First-principles data

PBEsol predicts that MgSc2GeO6 (space group P21/c) (at 15 GPa) has a frequency of the lowest Γ-point optical mode (negative values denote imaginary frequencies) of 112.2 cm-1, a direction-averaged optical dielectric constant of 4.577 and an orientationally averaged refractive index in the long-wavelength limit of 2.139.

EAM (force field) gives tetrataenite (FeNi) (+1% biaxial strain in the (001) plane, other dimensions held) a frequency of the lowest Γ-point optical mode (negative values denote imaginary frequencies) of 193.3 cm-1.

PET-OMAD-S (machine-learned potential) gives Bi2VSbO8 (space group I-4) a frequency of the lowest Γ-point optical mode (negative values denote imaginary frequencies) of 61.99 cm-1.

PET-OMat-S (machine-learned potential) predicts that GeSi5Ta3 (space group Cm) has a frequency of the lowest Γ-point optical mode (negative values denote imaginary frequencies) of 106.8 cm-1.

SevenNet-0 (machine-learned potential) gives Al8Ti3W (space group Amm2) a frequency of the lowest Γ-point optical mode (negative values denote imaginary frequencies) of 60.29 cm-1.

PBE+D3(BJ) gives ZrCl4 (space group P2/c) (-3% uniaxial strain along [100]) a frequency of the lowest Γ-point optical mode (negative values denote imaginary frequencies) of 51.26 cm-1, a direction-averaged optical dielectric constant of 3.403 and an orientationally averaged refractive index in the long-wavelength limit of 1.845.

GFN1-xTB (tight binding) gives Al3AsP2 (space group P3m1) a frequency of the lowest Γ-point optical mode (negative values denote imaginary frequencies) of 60.63 cm-1.

PET-OMat-S (machine-learned potential) gives BiHf2KO6 (space group Pmm2) a frequency of the lowest Γ-point optical mode (negative values denote imaginary frequencies) of -37.70 cm-1.

PBEsol predicts that a sheet of CdSSeSn (-0.8% biaxial strain in its plane) has a frequency of the lowest Γ-point optical mode (negative values denote imaginary frequencies) of 59.19 cm-1.

MACE-MPA-0 (machine-learned potential) predicts that Ba2O9SrTi3 (space group Amm2) has a frequency of the lowest Γ-point optical mode (negative values denote imaginary frequencies) of -84.69 cm-1.

EAM (force field) predicts that trinickel aluminide (space group Fm-3m) (at 12 GPa) has a frequency of the lowest Γ-point optical mode (negative values denote imaginary frequencies) of 248.4 cm-1.

CHGNet 0.3.0+D3(BJ) (machine-learned potential) gives silver bismuth sulfide (space group R-3m) (+3.6% uniaxial strain along [11-20], other dimensions held) a frequency of the lowest Γ-point optical mode (negative values denote imaginary frequencies) of -84.77 cm-1.